| Compound | Symmetry | Functional | Remark | Highest zone-center phonon frequency [cm⁻¹] |
|---|---|---|---|---|
| Sr₂YInTe₅ | Cmc2₁ | DFT (PBE) | without LO-TO splitting | 196 |